First-principles data

Tungsten replacing zirconium in m-zirconium(IV) oxide (charge 0, spin 1, about C1 symmetry, nucleus: Zr with 7 O at 2.06 to 2.26 Å, 3.45 Å from the atom with the most spin) was studied in DD-PBE0 on HSE06 geometries (remark: hardly checked against measurements for such a metal; the isotropic part lacks core polarization), where its axial ⁹¹Zr hyperfine coupling b (A∥ = a + 2b) equals -0.36 MHz. Within r2SCAN on HSE06 geometries, a pair made of silicon replacing hafnium and lanthanum replacing hafnium in hafnium zirconate (Pc) (polar orthorhombic phase, Hf and Zr in alternate (001) planes, charge 0, spin 1/2, about C1 symmetry, nucleus: Zr with 7 O at 2.06 to 2.33 Å, 2.17 Å from the atom with the most spin) (remark: a lower, rearranged state exists; the isotropic part lacks core polarization; in a test radical the isotropic part was over 25% off the all-electron value) is found to have an axial ⁹¹Zr hyperfine coupling b (A∥ = a + 2b) of -2.94 MHz.